First-principles data

| compound | space group | case | functional | remark | result |
|---|---|---|---|---|---|
| bare (10-10)-oriented β-Si3N4 surface | - | O atom (bonded to C, and to Si of the surface) of intact adsorbed acetic acid, coverage 0.76 per nm² | HSE06 ΔSCF on r²SCAN+rVV10 geometries | its lab check passed, but had no case like this; at best metastable, as a reacted form is lower; a bond of the surface opens | O 1s BE (vs. E_vac of the adsorbate-free surface, one-point calibration to experiment) 536.90 eV |
| free-standing 2H-MoSe2 monolayer containing Co_Mo beside V_Se | - | - | hybrid DFT (HSE06) | not checked against measurements | E_bind (isolated defects minus complex) for neutral pair from neutral constituents 1.75 eV |
| Ta + Pb system (two neutral atoms in free space) | - | lowest electronic state found, head-on collision, by centre-of-mass energy | scalar-relativistic MP2 | not checked against measurements; lacks spin-orbit coupling, which matters here | closest-approach distance at 1 eV 2.054 Å; closest-approach distance at 3 eV 1.982 Å; closest-approach distance at 10 eV 1.805 Å; closest-approach distance at 100 eV 1.285 Å |
| substitutional bismuth on an ruthenium site in a-Ru37Ta37N26 | - | mean over sites | RPBE on r²SCAN geometries | not checked against measurements; a learned potential made the glass; only 2 sites gave a value | E_f of the substitutional defect relative to bulk Bi and bulk Ru 1.86 eV |
| Mo(110), with half a layer of O in threefold hollows (2×1) | - | C atom (in C6H14N; bonded to H, N and 2 C; C-N 1.50 Å, C-C 1.53 Å) of the adsorbed product of the step SiH3(NiPr2) → SiH3* + NiPr2*, coverage 0.89 per nm² | r²SCAN+rVV10 | the product may have lower forms | d(C–H) 1.10 Å; vertical distance above the highest heavy atom of the adsorbate-free surface 1.8 Å |
| H-terminated (111) face of diamond | - | reaction SiH3(g) + H* → SiH4(g) (abstraction by a radical) at a surface C atom, 0.88 nm² cell | RPBE//r²SCAN+rVV10 | not checked against measurements | E_ads of the unreacted molecule (negative = bound) 0.07 eV; energy of reaction between isolated reactants and isolated products 0.34 eV; product-complex energy relative to the separated reactants (products adsorbed, not yet desorbed) 0.45 eV; energy needed to release the adsorbed product into the gas phase -0.12 eV |
| Pca2₁ ZrO2 with 6.25% Y on cation sites and 3.12% Cl on anion sites | - | stress-free, one quasi-random Zr30Y2O62Cl2 cell, uniform polarization reversal with oxygen crossing the cation planes, through Pbcm | DFT (r2SCAN) | the same calculation in r2SCAN+rVV10 missed its lab check; real films switch at far lower fields | homogeneous-switching coercive field from the path's steepest slope, forward 12.8 MV/cm; backward-switching intrinsic E_c, from the steepest gradient of the energy–polarization path 12.5 MV/cm |
| one oxygen atom introduced into the amorphous Mo36Si18N46 structure | - | in one cell, at the most stable site, with nearby atoms Si 1.65, Mo 2.03, Mo 2.08 Å away | DFT (r2SCAN) | a learned potential made the glass | Bader effective charge of O -1.44 e; approximate partial atomic volume of oxygen 13.4 Å³; change in supercell magnetic moment upon O insertion -0.09 μB; maximum host-atom displacement (Mo atom) 0.64 Å |
| a-In-Ga-O (cation ratio In:Ga = 1:1) | - | O atom (neighbours Ga at 1.91 Å (which has 4 O), In at 2.05 Å (4 O), In at 2.19 Å (5 O); 3.4 Å from the defect) at an O vacancy with one H 3.4 Å away (charge 0; as H on metal; the missing O was bonded to 3 In and 1 Ga; the metals nearest to the vacant site are In at 1.6 Å, Ga at 2.2 Å, In at 2.3 Å, In at 3.3 Å and Ga at 3.6 Å) | DFT (r2SCAN) | a learned potential made the glass; this form is never the stable one in HSE06 | s contribution to the local spin moment in the PAW sphere 0.004 electrons; p-orbital spin population in the atom's PAW sphere 0.060 electrons |
| RuAl | Pm-3m | Sc migration by the vacancy mechanism, on Al's site, paired with a vacancy of Al | RPBE on r²SCAN geometries | the same calculation in r2SCAN missed its lab check; a structure wasn't relaxed in its final electronic state; an upper bound; the vacancy wasn't relaxed in its final electronic state | diffusion activation energy at constant vacancy concentration 2.89 eV |
| N adatom on Rh(111) precovered with 6.0 Cl atoms per nm² | - | 1.01 nm² cell | r²SCAN+rVV10//rev-vdW-DF2 | the same calculation in rev-vdW-DF2 missed its lab check on clean surfaces; the slab's lower magnetic state isn't used | energy of formation from NH3(g) and H2(g) 1.01 eV; change in E_ads with respect to the pristine surface (positive = less strongly bound) 0.67 eV |
| bare NiSi(010), in the setting Pnma, whose b is the shortest axis | - | N atom (bonded to 2 C and Sn; one of 2 alike) of intact adsorbed Sn(NMe2)4, coverage 0.44 per nm² | RPBE ΔSCF on r²SCAN+rVV10 geometries | its lab check passed, but had no case like this; the thin slab distorts; the surface is metastable, as it has a lower form; at best metastable, as a reacted form is lower | N 1s core-level binding energy relative to E_F (calibrated against one experimental peak) 397.20 eV |
| NbB2 (niobium boride) | P6/mmm | vacancy-mediated iron diffusion, on Nb's site, paired with a vacancy of Nb | RPBE on r²SCAN geometries | - | transition-state iron magnetic moment 1.14 μB |
| MoSi2 | I4/mmm | cleavage through a sheet of Cu on Mo sites in the (001) plane, C11b structure, 2.44 Cu per nm² or 1 per 4 primitive cells of the plane, neutral cell, cut between atomic planes 1.33 Å apart, with Si outermost on both sides | DFT (r2SCAN) | not checked against measurements | W_sep(with Cu) − W_sep(pure) per Cu atom for rigid cleavage -2.09 eV; ideal cleavage strength (rigid separation) 30.9 GPa; peak traction change Δσ_max/σ_max,0 relative to the pure crystal -12.6 % |
| gaseous HMe-amd | - | name: N,N'-dimethylacetamidine | binary-encounter-Bethe (BEB) theory on G0W0 levels//ωB97X-D3(BJ) | not checked against measurements | total electron ionization cross section at 10 eV 0.347 Å²; total electron ionization cross section at 12 eV 0.973 Å²; total electron ionization cross section at 15 eV 2.31 Å²; total electron ionization cross section at 20 eV 5.77 Å²; total electron ionization cross section at 30 eV 10.9 Å²; total electron ionization cross section at 50 eV 15.3 Å² |
| amorphous InGaZnO_x (In/Ga/Zn molar ratio 2/3/1) | - | O vacancy with one H 3.0 Å away (charge 0; as H on metal; the missing O was bonded to 2 In, 1 Ga and 1 Zn; the metals nearest to the vacant site are In at 1.9 Å, In at 2.0 Å, In at 2.6 Å, In at 2.9 Å and In at 3.4 Å) | LAK on r²SCAN geometries | not checked against measurements; a learned potential made the glass; the structure isn't a minimum in HSE06; this form is never the stable one in HSE06 | In, Ga and H hyperfine-induced ESR width (SD of the full spectrum about its centre) 213.0 mT; rms EPR linewidth ΔB_rms (whole pattern, In, Ga and H hyperfine structure, top-contributing nucleus left out) 91.7 mT; unpaired-spin participation ratio relative to the cell size (about 170 atoms) 0.052 |